## TiSnS₄(110) surface (Imma), 5.0 Å slab
DFT-PBEsol results
mean distance to the nearest neighbour: 2.343 Å
distance between the film's outermost nuclei: 3.143 Å
shortest distance between two atoms: 2.266 Å